r²SCAN predicts that Y2Ag5Zn5 (Pmmm) has a unscreened plasma energy of free electrons of 5.22 eV, a least unscreened plasma energy over polarisations of 4.81 eV, a lowest plasmon of 9.52 eV, a plasmonic quality −ε1/ε2 at 633 nm of 1.1, a sunlight absorbed by an opaque piece of 30 % and a daylight through a 10 nm film of 44 %.
r²SCAN gives Ti2Pd5 (C2/c) a field gradient Vzz (Ti) of 0.71 ×10²¹ V/m², a field gradient's asymmetry (Ti) of 0.90, a quadrupole coupling size (Ti) of 4.23 MHz and a highest NQR line (Ti) of 0.828 MHz.
r²SCAN gives Ti2Pd2InSb (I-42d) a gap slope with pressure of 5.3 meV/GPa, a computed gap slope with log volume of -0.68 eV, a computed least direct gap slope with log volume of -0.68 eV and a hydrostatic bulk modulus of 128 GPa.
r²SCAN shifted to the HSE06 gap + SOC gives KSr2BiF8 (I4/mmm) an onset of direct absorption at 1 per μm of 6.02 eV, a computed onset above band gap of 0.12 eV, an onset of direct absorption at 10 per μm of 6.02 eV, a direct absorption at 589 nm of 0.00 per μm and an efficiency of an ideal solar cell 0.5 μm thick by direct absorption of 0.0 %.